a-In-Zn-O (cation ratio In:Zn = 2:1), In atom (bonded to 5 O at 2.05 to 2.27 Å), melt-quench model no. 8, without defects | HSE06 on r²SCAN geometries (remark: such values missed their lab check, which had only other elements; a learned potential made the glass) | ¹¹⁵In nuclear quadrupole coupling constant (C_Q) 194 MHz
reaction Ni(dmap)2* → Ni(dmap)* + dmap* on Ni/Si-terminated NiSi(111) precovered with 1.3 dmap per nm², 1.54 nm² cell, dmap: 1-dimethylamino-2-propoxide | harmonic transition-state theory on r²SCAN+rVV10//rev-vdW-DF2 (remark: the same calculation in rev-vdW-DF2 missed its lab check on clean surfaces' barriers; an earlier saddle may be higher; may be too fast, as any rise to the separated fragments isn't counted) | log10 k_fwd (s⁻¹) at 200 °C 6.7 | log10 k_fwd (s⁻¹) at 300 °C 7.7 | log10 k_fwd (s⁻¹) at 400 °C 8.4 | log10 of the reactive sticking probability at 300 °C, assuming no blocking by the layer 0.0
Mg diffusion along the coincidence interface of Ru(0001) with Ti-terminated TiN(111), matched at 16:13 surface cells, rotated by 13.9°, TiN strained by 0.3% and 0.3% | DFT (PBEsol) (remark: the same calculation in r2SCAN missed its lab check; an idealized interface) | activation enthalpy of diffusion in the [2-1-10] direction, including any defect formation enthalpy 4.06 eV | activation enthalpy of diffusion in the [01-10] direction, including any defect formation enthalpy 4.06 eV | minimum activation energy over directions, referenced to bulk diffusion -1.10 eV | effective boundary activation energy with segregation, Q_gb + E_seg, minus the bulk activation energy (lowest-Q direction) -1.41 eV
Pd2Si (space group P-62m), Cu dopant on a Pd site, most stable of the symmetry-inequivalent sites, chemical-potential limits from the pure elements or the onset of spontaneous vacancies, other compounds neglected | optB86b-vdW on r²SCAN geometries (remark: not checked against measurements) | defect formation energy of dissolved Cu, Pd-rich chemical potentials, bulk Cu reference 0.87 eV | defect formation energy of dissolved Cu, Si-rich chemical potentials, bulk Cu reference -0.14 eV
wurtzite GaN (space group P63mc), Be on Ga's site next to a vacancy of N, charge +1, spin 1/2, about C3v symmetry, nucleus: Ga with 4 N at 1.94 to 1.97 Å, 5.26 Å from the atom with the most spin, mean of 3 alike | HSE06 hybrid DFT (remark: this charge is never the stable one; rough, as it's sensitive to the k-mesh; the isotropic part lacks core polarization) | smallest-magnitude principal value of the ⁶⁹Ga hyperfine tensor 13.1 MHz | intermediate-magnitude principal value of the ⁶⁹Ga hyperfine tensor 13.2 MHz | principal value of A(⁶⁹Ga) with the greatest magnitude 14.7 MHz
β-Si3N4, Nb dopant on a Si site, charge -1, spin 1, about Cs symmetry, nucleus: Nb with 5 N at 1.96 to 2.60 Å, part of the defect and with the most spin | DD-PBE0 on HSE06 geometries | ∫(ρ↑ − ρ↓) dV over the atom's Voronoi cell 1.380 electrons
O vacancy holding one H in amorphous Sn-Zn oxide (Sn:Zn = 1:1), q = +1, H–Sn = 1.74 Å, nearest O at 2.62 Å from H | r2SCAN meta-GGA (remark: a learned potential made the glass; this method's wavenumbers just missed their lab check) | ω_max of H (harmonic) 1736 cm⁻¹ | net Bader charge of H -0.35 e
T-phase GeI2 homobilayer with parallel AA stacking, stacking written from the bottom layer up, anion sites capitalized | rev-vdW-DF2 (remark: not checked against measurements; sensitive to the choice of valence shells) | interlayer separation measured between the facing planes of atoms 3.359 angstrom
Al_Si near the interface of the SiO2-capped polar faces of Al0.25Ga0.75N, 3.8 Å from the N-face Al0.25Ga0.75N (000-1) interface (interface 2) into the amorphous SiO2, bonded to 4 O | r2SCAN meta-GGA (remark: one site in one model; shallow levels aren't counted) | stable charge state across the Al0.25Ga0.75N band gap -1 e
the reaction Cu(Me-amd)* → Cu(CH3NC(CH3)NCH2)* + H* on Al-terminated θ-CuAl2(001) precovered with 2.7 CH3CH(CH2)CH3 per nm², 1.46 nm² cell, Me-amd: N,N'-dimethylacetamidinate | RPBE//rev-vdW-DF2 (remark: the surface itself rearranges; the layer rearranges into a higher form than its reference, and a lower one may exist; the search may have missed a lower arrangement of the layer) | activation barrier relative to the adsorbed reactant 1.45 eV | E_a,app (from the gas-phase reactant) -1.03 eV | ΔE_a,app (covered − clean), with gas-phase reference states 1.08 eV
GaSb (F-43m) with Be on 6.25% of the Ga sites (1.1×10²¹ cm⁻³), periodic array of neutral dopants, at the undoped r2SCAN+rVV10 lattice, no spin-orbit coupling | HSE06 on r²SCAN geometries (remark: not checked against measurements) | no. of itinerant holes per dopant atom 1 | calculated band gap of the pristine host 0.838 eV
P42/nmc tetragonal ZrO2 containing 6.25% barium and 12.5% tantalum on the metal sites, relaxed lattice parameters and positions (zero stress), one Zr26Ta4Ba2O64 SQS, no configurational averaging | r²SCAN+rVV10 (remark: the tetragonal cell is distorted, and is tetragonal only on average) | mass density ρ 6.581 g/cc | effective frequency of the polar phonons 265 cm⁻¹
slab model of the orthorhombic Pca21 HfO2 (010) surface (free-standing, 6 cation layers), c-axis polarization, substitution of 2 F for one O on both sides of the slab (2 per side, cell area 26 Å²) | LDA on r²SCAN+rVV10 geometries (remark: not checked against measurements; it may have no barrier to the lower form; only metastable) | surface energy γ (mean of both faces, relative to the crystal and free HF and H2O at 0 K) -1.10 J/m² | E_form referenced to monoclinic P21/c bulk and free molecular HF and H2O at 0 K -252.8 meV per cation | abs. face-to-face vacuum-level offset 0.00 eV
reaction Si3H8* → SiH3SiH2* + SiH3* on Si-terminated IrSi(011) (axes b < a < c) precovered with 4.4 PF3 per nm², cell cross-section 1.57 nm^2 | r²SCAN+rVV10//rev-vdW-DF2 (remark: the same calculation in rev-vdW-DF2 missed its lab check on clean surfaces' barriers; further bonds break past the saddle) | activation barrier relative to the adsorbed reactant 1.52 eV | E_a,app (from the gas-phase reactant) 1.09 eV
amorphous In-Ga-Zn oxide (In:Ga:Zn = 4:1:1), O atom (bonded to 4 In; 3.40 Å from the defect) at interstitial H (charge +1; as a hydroxyl; nearest metals Ga at 2.7 Å, In at 2.7 Å, In at 2.8 Å, In at 2.9 Å and In at 3.0 Å) | r2SCAN meta-GGA (remark: such values missed their lab check; a learned potential made the glass; includes a lasting rearrangement of the glass) | NQCC C_Q for ¹⁷O 2.95 MHz | electric-field-gradient (EFG) asymmetry η 0.50
reaction Cu(hfac)(cod)* + O* → Cu(hfac)* + cyclo[CH(O)CH2CH2CHCHCH2CH2CH]* on Cu(111), cod: 1,5-cyclooctadiene, hfac: hexafluoroacetylacetonate | harmonic transition-state theory on rev-vdW-DF2 (remark: this method missed its lab check on barriers; the saddle is only one stage's, and another may be higher; the barrier may be far too high, as the path may not begin at the reactant's lowest pose; DFT didn't follow the whole path) | log10 of the forward rate constant in s⁻¹ at 200 °C, per site at unit coverages 0.2 | log10 of the forward rate constant in s⁻¹ at 300 °C, per site at unit coverages 2.2 | log10 of the forward rate constant in s⁻¹ at 400 °C, per site at unit coverages 3.7 | lg(k_rev/s⁻¹) at 300 °C, site-normalised, unit coverages 4.0
ScBr3* decomposition to ScBr2* + Br* over Al/Sc-terminated Al3Sc(111) with 10.3 atoms/nm² of predeposited scandium, cell cross-section 1.16 nm^2 | harmonic transition-state theory on rev-vdW-DF2 (remark: this method missed its lab check on clean surfaces' barriers; an adsorbed state may be short-lived; it may split as it lands; may be too fast, as any rise to the separated fragments isn't counted) | log10 k_fwd (s⁻¹) at 200 °C 9.5 | log10 k_fwd (s⁻¹) at 300 °C 10.0 | log10 k_fwd (s⁻¹) at 400 °C 10.4
near-interfacial O_i defect in an a-HfO2/a-InGaZn4O7 stack, interface 2, depth 0.3 Å (a-HfO2), coordinated by 1 O at charge +2 and by 1 Hf, 1 In, 1 Zn at charge -2 | HISS (remark: one site in one model; includes a wider rearrangement of the stack; the defect moves or rebonds away from this site; not converged with the cell's size; the same calculation in HSE06 missed its lab check) | U_eff (q = -1) -0.67 eV
bare Al(111), ordered monolayer of the alkyne C12H5F17 (R-C≡CH → RCC* + ½ H2, R = 1H,1H,2H,2H-perfluorodecyl), 2.9 molecules per nm², 1 per cell | rev-vdW-DF2 (remark: this kind of calculation missed its lab check; such changes were mostly too negative; a thicker slab binds a little more weakly) | change in work function after coating (Δφ) 0.37 eV
α-SiO2 (cristobalite) (101) functionalized with 4.9 NH2 groups per nm², etch step (*O)2Si(OH)2 + H2O(g) → (*O)Si(OH)3 + *OH (H2O breaking the Si-O back bond; once the site has reacted with 1 H2O), supercell cross-section 1.63 nm² | r²SCAN+rVV10 (remark: the surface is metastable, as it has a lower form) | slab HOMO energy vs. vacuum before the reaction step -6.29 eV | vacuum-referenced lowest unoccupied eigenvalue of the slab prior to the step -0.76 eV | change Δp in the outward component of the cell's electric dipole moment from the starting surface to the activated complex -0.01 e Å
amorphous In-Ga-Zn oxide (In:Ga:Zn = 3:1:2), metal with a share of the trapped electrons at an O vacancy holding one H (charge -1; with two electrons trapped on metals) | LAK ΔSCF on r²SCAN geometries (remark: not checked against measurements; a learned potential made the glass; without the cell's charged background, about 0.2 eV higher per unit of positive charge; most sites may ionize in a larger cell; some sites aren't minima in HSE06; most sites are probably less stable than at charge +1) | Ga 2p BE shift vs. the defect-free film's Ga mean (average of 6 Ga sites) -0.61 eV | Ga 2p XPS binding-energy shift from the element's average in the defect-free film (lowest of 6 sites occupied by Ga) -0.87 eV | Ga 2p chemical shift with respect to the average Ga 2p binding energy in the defect-free film, highest of 6 sites where that atom is gallium -0.40 eV
Ru(10-10) + 6.5 Cl nm⁻² (terrace), etch step *RuO2Cl + *Cl → RuO2Cl2(g) (the Ru is an adatom, and takes Cl from the terrace), 0.92 nm^2 surface supercell | r²SCAN+rVV10 (remark: r2SCAN+rVV10's magnetism here may be an artefact; the saddle may be that of another motion) | r(Ru-Cl) at the TS, bond formed 2.38 angstrom | Ru–Cl distance at the saddle point, shorter of two bonds broken by the reaction 2.75 angstrom | Ru–Cl distance at the saddle point, longer of two bonds broken by the reaction 3.93 angstrom | lower bound on the imaginary frequency of the transition state 55 cm⁻¹
CuAu-I ordered InGaAs2 (space group P-4m2), V migration by the interstitial mechanism, an ordered alloy, path: the lowest for long-range travel within one plane, charge +2 | HSE06 hybrid DFT (remark: an unconfirmed saddle; not checked against measurements) | lowest principal value of the migration dipole tensor, P_saddle − ⟨P_ground⟩ with the ground state averaged over its orientations (positive when it dilates the lattice) 3.6 eV | intermediate principal value of the saddle-point elastic dipole tensor relative to the orientation-averaged ground state (positive = expansive) 5.1 eV | highest principal value of the activation elastic dipole tensor (saddle point minus orientation-averaged ground state, positive for expansion) 6.8 eV
Si vacancy with added H near the interface of SiO2 on Si0.75Ge0.25(001) strained to Si, 0.9 Å from interface 1 on the Si0.75Ge0.25 side | r2SCAN meta-GGA (remark: one site in one model; one charge is only metastable; the passivant doesn't stay bonded at the defect; the defect moves or rebonds away from this site; includes a wider rearrangement of the stack; the same calculation in HSE06 missed its lab check) | +1/0 CTL relative to the Si0.75Ge0.25 VBM -0.17 eV